DFT results

When NaZr2VF11 (C2/m, No. 12) is calculated with r2SCAN+U, the max. atomic moment is 2.27 Bohr magnetons, the magnetic polarization J is 0.00 T and the lowest energy among non-FM spin configurations, referenced to FM is -1 meV per magnetic atom.

We ran r2SCAN+U on Li3Ni5O8 (R-3m, No. 166) (remark: the magnetic order is undecided) and found that its max. atomic moment is 1.68 Bohr magnetons, its magnetic polarization J is 0.25 T, its modulus of the electron spin polarization P(EF) is 100 % and its lowest energy among non-FM spin configurations, referenced to FM is -8 meV per magnetic atom.

We ran DFT-r2SCAN on Ta2Mn3Ni (P4/mmm, No. 123) and found that its max. atomic moment is 3.51 Bohr magnetons, its magnetic polarization J is 0.63 T, its modulus of the electron spin polarization P(EF) is 28 % and its lowest energy among non-FM spin configurations, referenced to FM is -152 meV per magnetic atom.

We ran DFT-r2SCAN on LiNi2AlO4 (Cmmm, No. 65) and found that its max. atomic moment is 1.56 Bohr magnetons, its magnetic polarization J is 0.00 T and its lowest energy among non-FM spin configurations, referenced to FM is -189 meV per magnetic atom.

When Mg2VO3 (C2/m, No. 12) is calculated with DFT-r2SCAN, the max. atomic moment is 2.14 Bohr magnetons, the magnetic polarization J is 0.00 T and the lowest energy among non-FM spin configurations, referenced to FM is -206.6 meV per magnetic atom.

We ran DFT-r2SCAN on Ba4CuO5 (P21/m) and found that its max. atomic moment is 0.50 Bohr magnetons, its magnetic polarization J is 0.00 T and its lowest energy among non-FM spin configurations, referenced to FM is -87.6 meV per magnetic atom.

When Ti6BiSb (Pm-3, No. 200) is calculated with DFT-r2SCAN, the max. atomic moment is 0.60 Bohr magnetons, the magnetic polarization J is 0.41 T, the modulus of the electron spin polarization P(EF) is 1 % and the lowest energy among non-FM spin configurations, referenced to FM is 18 meV per magnetic atom.

We ran r2SCAN+U on MnGeO4 (P21/c) and found that its max. atomic moment is 2.58 Bohr magnetons, its magnetic polarization J is 0.00 T and its lowest energy among non-FM spin configurations, referenced to FM is -18.8 meV per magnetic atom.

When AgMnBr4 (P21/c, No. 14) is calculated with r2SCAN+U+rVV10, the max. atomic moment is 4.53 Bohr magnetons, the magnetic polarization J is 0.00 T and the lowest energy among non-FM spin configurations, referenced to FM is -4 meV per magnetic atom.

When AgV2S4 (C2/m, No. 12) is calculated with DFT-r2SCAN (remark: the magnetic order is undecided), the max. atomic moment is 1.42 Bohr magnetons, the magnetic polarization J is 0.27 T, the modulus of the electron spin polarization P(EF) is 100 % and the lowest energy among non-FM spin configurations, referenced to FM is 2 meV per magnetic atom.

When RbNiSnO4 (P21/m, No. 11) is calculated with DFT-r2SCAN, the max. atomic moment is 0.90 Bohr magnetons, the magnetic polarization J is 0.11 T and the lowest energy among non-FM spin configurations, referenced to FM is 0.0 meV per magnetic atom.

We ran r2SCAN+rVV10 on KNiI4 (I41/a, No. 88) and found that its max. atomic moment is 1.50 Bohr magnetons, its magnetic polarization J is 0.00 T and its lowest energy among non-FM spin configurations, referenced to FM is -31.4 meV per magnetic atom.

When LaCrSbO6 (C2/c, No. 15) is calculated with r2SCAN+U, the max. atomic moment is 1.69 Bohr magnetons, the magnetic polarization J is 0.00 T and the lowest energy among non-FM spin configurations, referenced to FM is -1 meV per magnetic atom.

We ran r2SCAN+U on Cr2OsO6 (P42/mnm) and found that its max. atomic moment is 2.30 Bohr magnetons, its magnetic polarization J is 0.00 T and its lowest energy among non-FM spin configurations, referenced to FM is -32.7 meV per magnetic atom.

When MnSnO4 (Pnc2, No. 30) is calculated with r2SCAN+rVV10, the max. atomic moment is 2.46 Bohr magnetons, the magnetic polarization J is 0.00 T and the lowest energy among non-FM spin configurations, referenced to FM is -11 meV per magnetic atom.

When Li3TiCl6 (Pmma, No. 51) is calculated with DFT-r2SCAN, the max. atomic moment is 0.74 Bohr magnetons, the magnetic polarization J is 0.00 T and the lowest energy among non-FM spin configurations, referenced to FM is -16 meV per magnetic atom.

When BaMnBiF (P4/nmm, No. 129) is calculated with DFT-r2SCAN, the max. atomic moment is 4.29 Bohr magnetons, the magnetic polarization J is 0.00 T and the lowest energy among non-FM spin configurations, referenced to FM is -283 meV per magnetic atom.

We ran HSE06+D3 on LiCuO2 (R-3m, No. 166) and found that its max. atomic moment is 1.09 Bohr magnetons, its magnetic polarization J is 0.00 T and its lowest energy among non-FM spin configurations, referenced to FM is -6 meV per magnetic atom.

When UPtAs (Cc, No. 9) is calculated with DFT-r2SCAN (remark: the magnetic order is undecided), the max. atomic moment is 2.48 Bohr magnetons, the magnetic polarization J is 0.51 T, the modulus of the electron spin polarization P(EF) is 64 % and the lowest energy among non-FM spin configurations, referenced to FM is 0.0 meV per magnetic atom.

We ran DFT-PBE on Mn3B2 (P4/mbm, No. 127) and found that its max. atomic moment is 1.42 Bohr magnetons, its magnetic polarization J is 1.09 T, its modulus of the electron spin polarization P(EF) is 26 % and its lowest energy among non-FM spin configurations, referenced to FM is 12 meV per magnetic atom.

We ran r2SCAN+U on Li2FeO3 (Immm, No. 71) and found that its max. atomic moment is 3.35 Bohr magnetons, its magnetic polarization J is 0.00 T, its modulus of the electron spin polarization P(EF) is 0.0 % and its lowest energy among non-FM spin configurations, referenced to FM is -14 meV per magnetic atom.

We ran r2SCANh on CsFe2TeSe2 (Cmcm) and found that its max. atomic moment is 3.42 Bohr magnetons, its magnetic polarization J is 0.00 T and its lowest energy among non-FM spin configurations, referenced to FM is -356 meV per magnetic atom.

When CaFeN2 (I-42d) is calculated with DFT-r2SCAN, the max. atomic moment is 2.40 Bohr magnetons, the magnetic polarization J is 0.00 T, the modulus of the electron spin polarization P(EF) is 0.0 % and the lowest energy among non-FM spin configurations, referenced to FM is -396.8 meV per magnetic atom.

When FeP2O7 (P21) is calculated with r2SCAN+U, the max. atomic moment is 4.03 Bohr magnetons, the magnetic polarization J is 0.00 T and the lowest energy among non-FM spin configurations, referenced to FM is -11 meV per magnetic atom.

When CdNi3O4 (Pm-3n) is calculated with DFT-r2SCAN, the max. atomic moment is 0.57 Bohr magnetons, the magnetic polarization J is 0.23 T and the lowest energy among non-FM spin configurations, referenced to FM is 4 meV per magnetic atom.

When CaCrCl6 (R3, No. 146) is calculated with r2SCAN+rVV10, the max. atomic moment is 2.07 Bohr magnetons, the magnetic polarization J is 0.12 T, the modulus of the electron spin polarization P(EF) is 100 % and the lowest energy among non-FM spin configurations, referenced to FM is 8 meV per magnetic atom.

When NaFeO3 (Fd-3m, No. 227) is calculated with DFT-PBE, the max. atomic moment is 2.09 Bohr magnetons, the magnetic polarization J is 0.61 T, the modulus of the electron spin polarization P(EF) is 100 % and the lowest energy among non-FM spin configurations, referenced to FM is 11 meV per magnetic atom.

We ran DFT-r2SCAN on VMo2N3 (P63/mmc, No. 194) and found that its max. atomic moment is 1.14 Bohr magnetons, its magnetic polarization J is 0.00 T, its modulus of the electron spin polarization P(EF) is 0.0 % and its lowest energy among non-FM spin configurations, referenced to FM is -91 meV per magnetic atom.

When Mn3Cu4Au2Al3 (P-3m1, No. 164) is calculated with DFT-r2SCAN, the max. atomic moment is 3.86 Bohr magnetons, the magnetic polarization J is 0.82 T, the modulus of the electron spin polarization P(EF) is 23 % and the lowest energy among non-FM spin configurations, referenced to FM is 50 meV per magnetic atom.

When Fe2Ir2H (I4/mmm, No. 139) is calculated with DFT-r2SCAN, the max. atomic moment is 3.04 Bohr magnetons, the magnetic polarization J is 0.00 T, the modulus of the electron spin polarization P(EF) is 0.0 % and the lowest energy among non-FM spin configurations, referenced to FM is -206 meV per magnetic atom.

When BaCo2S4 (I4/m, No. 87) is calculated with DFT-r2SCAN, the max. atomic moment is 2.28 Bohr magnetons, the magnetic polarization J is 0.15 T and the lowest energy among non-FM spin configurations, referenced to FM is -169 meV per magnetic atom.

Experiment gives Co0.4Fe0.6 (alloy) a saturation magnetisation of 2.43 T (film, electrodeposited with boron reducer, annealed at 200 C). When Fe3Co2 (R-3m, No. 166) is calculated with DFT-r2SCAN, the max. atomic moment is 3.05 Bohr magnetons, the magnetic polarization J is 2.44 T, the modulus of the electron spin polarization P(EF) is 48 % and the lowest energy among non-FM spin configurations, referenced to FM is 163 meV per magnetic atom.